Computed values

When gaseous Nb(O)H⁻ (quartet, anion of: hydridooxoniobium) is calculated with ωB97X-D3(BJ) (remark: a ground state's spin is unsure), the Nb–O interatomic distance is 1.719 angstrom, the Nb–H interatomic distance is 1.908 angstrom and the bond angle ∠(H–Nb–O) is 119 deg.
When gaseous NbOCl⁻ (quartet, anion of: chlorooxoniobium) is calculated with ωB97X-D3(BJ), the Nb–O interatomic distance is 1.723 angstrom, the Nb–Cl interatomic distance is 2.453 angstrom and the bond angle ∠(Cl–Nb–O) is 132 deg.
When the gas-phase formation of Nb(CH₃O)I₄ and HI from NbI₅ and CH₃OH by protonolysis is calculated with ωB97X-D3(BJ), the length of the newly formed Nb–O bond in the first product is 1.82 angstrom, the Nb-O Mayer BO (bond formed, product 1) is 1.17, the charge on Nb in the first product from Hirshfeld population analysis is 0.56 e, the interatomic distance R(H-I) of the newly created bond in the second product is 1.61 angstrom and the MBO of the newly formed H–I bond in product 2 is 0.99.